* YSiI (space group P-3m1), wavelength: 633, thickness: 10: PBE, for the best-conducting or the mean polarisation energy of the lowest plasmon for the best-conducting or the mean polarisation 15.22 eV
* MgIn₂Te (space group I4/mmm), wavelength: 633, thickness: 10: PBEsol, for the best-conducting or the mean polarisation energy of the lowest plasmon for the best-conducting or the mean polarisation 12.37 eV
* Li₃MgPt₂Ge₂ (space group R3m): r2SCAN, for the best-conducting or the mean polarisation energy of the lowest plasmon for the best-conducting or the mean polarisation 2.57 eV
* ZnAl (space group P6₃/mmc): r2SCAN, for the best-conducting or the mean polarisation (remark: above a zero of ε1 at 1.06 eV that is too damped to count) energy of the lowest plasmon for the best-conducting or the mean polarisation 15.39 eV